At the MACE-MPA-0 (machine-learned potential) level, Ga2Al3BSb6 (space group Cm) shows a Voigt–Reuss–Hill shear modulus of 24.42 GPa, a polycrystalline Young's modulus (Hill) of 63.73 GPa, a maximum zone-centre vibrational frequency of the computational cell of 410.3 cm^-1, a Poisson's ratio (Hill) of 0.305, a HV (empirical estimate) of 3.687 GPa and a longitudinal sound velocity vl (polycrystalline) of 4.271 km s⁻¹.
At the r2SCAN+D3(BJ) level, a neutral missing Ge atom (next to 1 C) in hexagonal C1 Ge2 Sn1 (space group P-6m2, No. 187) (32-atom simulation cell) (remark: doubtful: the moment doesn't fit the electron count, so bands are partly filled on this k-mesh) shows a total magnetization of the cell of 0.834 μ_B and a largest local spin magnetic moment μ_spin of 0.471 μ_B.
According to WC, the (001) surface plane of triclinic Ti5Mo intermetallic (space group P-1, No. 2) (19.8 Å slab) has a theoretical electronic band gap of 0.00 eV.
At the DFT (PBEsol) level, neutral antisite Fe on the Si sublattice (site 2 of 4) in orthorhombic lanthanum ruthenium iron silicide (La2RuFeSi4) (space group Amm2, No. 38) (32-atom host supercell, chemical potentials taken from the elemental phases) shows a formation energy E_f of 2.54 eV.
According to AM05, a neutral La-on-Ca antisite in CaLaPTe (space group R3m) (28-atom cell) has a theoretical largest gap near EF of 0.655 eV and a theoretical electronic gap between occupied and empty levels of 0.000 eV.
According to DFT (PBEsol), iron orthovanadate-IV (remark: not the ground state; without LO-TO splitting) has a top zone-centre optical mode of 734 cm^-1.
At the AM05 level, cubic As1 Np4 P3 (space group Im-3m, No. 229) shows a net magnetic moment μ of 1.88 Bohr magnetons per atom.
According to DFT (PBEsol), Cd replacing In in tetragonal YScInAl intermetallic (space group P4mm, No. 99) (1 in every 8 substituted) has a substitution energy E_sub of 0.17 eV.
According to WC, the (100) surface plane of orthorhombic As3 Ga5 N1 P1 (space group Imm2, No. 44) (7.6 Å slab) has an EA of 4.52 eV.
At the DFT-LDA level, tetragonal copper silicide (Cu4Si) (space group I4/m, No. 87) shows a ΔHf of -0.10 eV atom⁻¹.
At the SevenNet-l3i5+D3(BJ) (machine-learned potential) level, Be replacing Mg (site 2 of 2) in monoclinic magnesium cadmium zinc sulfide (Mg2Cd3Zn3S8) (space group Pm, No. 6) (1 in every 4 substituted) shows a substitution energy E_sub of 1.11 eV.
According to HSE06 hybrid DFT, monoclinic As4 Ga7 P2 Sb1 (space group Cm, No. 8) has a theoretical largest gap near EF of 0.425 eV and a theoretical electronic gap between occupied and empty levels of 0.425 eV.
At the r2SCAN+SOC level, the (100) surface plane of tetragonal Ta4Rh5 intermetallic (space group I4/mmm, No. 139) (8.4 Å slab) (remark: doubtful: it includes the strain energy of another functional's geometry) shows a γ_surf of 2.78 J m-2.
According to r2SCAN meta-GGA, a neutral missing Y atom (15-fold site) in orthorhombic yttrium aluminum nitride (Y3AlN) (space group Cmcm, No. 63) (30-atom simulation cell) has an average nearest-neighbor outward relaxation at the defect site of 0.271 Å and a maximum change in position of a host atom of 0.274 Å.
At the PET-OMAD-S (machine-learned potential) level, Ag replacing Pd (site 2 of 5) in tetragonal HfPd12In3 intermetallic (space group P4/mmm, No. 123) (1 in every 24 substituted) shows a substitution energy E_sub of 0.27 eV.
According to r2SCAN meta-GGA, a neutral missing Br atom (site 2 of 2) in monoclinic Br3 Cu2 Hg1 I1 (space group Cm, No. 8) (35-atom host supercell, chemical potentials taken from the elemental phases) has a formation energy E_f of 1.71 eV.
Measurements on undoped CuTa2O6 (phase not stated) find a band gap of 2.4 eV. At the PBE0 level, Au replacing Cu in orthorhombic CuTa2O6 (copper(II) tantalate) (space group Imm2, No. 44) (1 in every 4 substituted) (remark: doubtful) shows a theoretical largest gap near EF of 2.156 eV.
According to DFT (PBEsol), rhombohedral magnesium zinc vanadium oxide (Mg3ZnV2O8) (space group R-3m, No. 166) has a ΔHf of -2.43 eV atom⁻¹.
According to SOGGA, tetragonal MgLaZnIn2 intermetallic (space group I-4m2, No. 119) has an average DOS within approximately ±0.4 eV of the Fermi level of 0.371 states/eV per atom.
At the DFT (PBEsol) level, the (11-20) surface plane of hexagonal hafnium titanium nitride (HfTiN2) (space group P63/mmc, No. 194) (4.6 Å slab) shows an electron work function of 3.32 eV.
At the DFT-LDA level, tetragonal ruthenium iridium oxide (RuIrO4) (space group I41md, No. 109) shows a longitudinal sound velocity vl (polycrystalline) of 6.784 km s⁻¹, a transverse wave speed cT in a polycrystalline solid of 3.120 km s⁻¹ and a Debye temperature from elastic constants of 483.4 K.
In the lab, As (amorphous) shows a band gap of 1.18 eV (300 K). At the r2SCAN+D4 level, gray As (space group R-3m) shows a theoretical electronic band gap of 0.00 eV.
According to HSEsol, the (001) surface of ScSeS (space group C2/m) (15.1 Å film) (remark: doubtful: it includes the strain energy of another functional's geometry) has a γ_surf of 0.40 J m-2.
At the rev-vdW-DF2 level, monoclinic Mg8YAg4 intermetallic (space group C2/m, No. 12) shows an average DOS within approximately ±0.4 eV of the Fermi level of 0.503 states/eV per atom.